1. AcCs2F5 (Cmcm, orthorhombic): PBE0 magnetization M 0.00 Bohr magnetons per atom
2. NaZr2(AsO4)3 (R-3c): r²SCAN magnetization M 0.00 Bohr magnetons per atom
3. MoTaS4 (Pbcm, orthorhombic): r²SCAN magnetization M 0.00 Bohr magnetons per atom
4. MgZn(CN2)2 (I212121): r2SCAN+rVV10 magnetization M 0.00 Bohr magnetons per atom
5. Ir15ThLa15CaO48 (P1, triclinic): r2SCANh magnetization M 0.00 Bohr magnetons per atom
6. HfCs2O3 (Pnma, orthorhombic): r2SCAN+rVV10 magnetization M 0.00 Bohr magnetons per atom
7. Al3Ir5Sc8Ba2 (I4/mmm, tetragonal): GGA-PBEsol magnetization M 0.00 Bohr magnetons per atom
8. Fe2ThSi (Cmcm, orthorhombic): r2SCAN+rVV10 (remark: the magnetic order is undecided) magnetization M 0.00 Bohr magnetons per atom
9. Be4PoSe3 (I-42m, tetragonal): r2SCAN+rVV10 magnetization M 0.00 Bohr magnetons per atom
10. Bi2SbTe3 (P-3m1, trigonal): r2SCAN+D4 magnetization M 0.00 Bohr magnetons per atom
11. CdSi12O24 (Pm, monoclinic): r²SCAN magnetization M 0.00 Bohr magnetons per atom
12. NdNiGe3 (I4mm): r²SCAN (remark: 4f moments left out) magnetization M 0.00 Bohr magnetons per atom
13. Sn2GaSb (I-42d, tetragonal): r2SCAN+rVV10 magnetization M 0.00 Bohr magnetons per atom
14. Ag4TeO5 (C2/c, monoclinic): r2SCAN+rVV10 magnetization M 0.00 Bohr magnetons per atom
15. Nd2Ir2O7 (Fd-3m): r2SCANh (remark: 4f moments left out; the magnetic order is undecided) magnetization M 0.00 Bohr magnetons per atom
16. BeBa2SiO2N2 (Cmc21, orthorhombic): r2SCAN+rVV10 magnetization M 0.00 Bohr magnetons per atom
17. AlMn3C (Pm-3m, cubic): r²SCAN magnetization M 0.00 Bohr magnetons per atom; vs experiment: saturation moment per atom 0.75 μB (cubic perovskite)
18. In2Ca9O12 (P1, triclinic): r²SCAN magnetization M 0.00 Bohr magnetons per atom
19. CaGeB2O6 (R-3, rhombohedral): HSE magnetization M 0.00 Bohr magnetons per atom
20. ZnCdO2 (P3m1, trigonal): r²SCAN magnetization M 0.00 Bohr magnetons per atom
21. Ac3BSe6 (Cmc21, orthorhombic): r²SCAN magnetization M 0.00 Bohr magnetons per atom
22. In2(CN2)3 (R-3c): HSE magnetization M 0.00 Bohr magnetons per atom
23. Ni20Mg3Si6 (Fm-3m, cubic): r²SCAN magnetization M 0.00 Bohr magnetons per atom
24. K2SbAsF10 (P-1, triclinic): r2SCAN+rVV10 magnetization M 0.00 Bohr magnetons per atom
25. CdMg2Te3 (Pnnm, orthorhombic): r2SCAN+rVV10 magnetization M 0.00 Bohr magnetons per atom
26. Ca7BiGa16Se16S16 (P2): r2SCANh (remark: the magnetic order is undecided) magnetization M 0.02 Bohr magnetons per atom
27. HfLi2Cl6 (R-3, rhombohedral): HSE06+D3 magnetization M 0.00 Bohr magnetons per atom
28. pyrite-type SiN2: r2SCAN+rVV10 magnetization M 0.00 Bohr magnetons per atom
29. ZnBe2O3 (Cmc21): HSEsol magnetization M 0.00 Bohr magnetons per atom
30. Ni2MgAs2 (I4/mmm, tetragonal): r²SCAN magnetization M 0.00 Bohr magnetons per atom
31. Nb9Ta3Cu13O36 (P1, triclinic): r²SCAN (remark: the magnetic order is undecided) magnetization M 0.00 Bohr magnetons per atom
32. TaIrO4 (P-421m, tetragonal): r²SCAN magnetization M 0.00 Bohr magnetons per atom